Computed values

At the ωB97M-V//r2SCAN+rVV10 level, the reaction Al* + 3 F* + 3 Sn(acac)2(g) → Al vacancy + Al(acac)3(g) + 3 SnF(acac)(g) at a top Al atom (originally bonded to 5 F) on α-AlF3(11-20) (1.39 nm² cell) (remark: r2SCAN+rVV10 missed its lab check on which materials etch) shows an overall reaction energy per atom removed of 2.27 eV.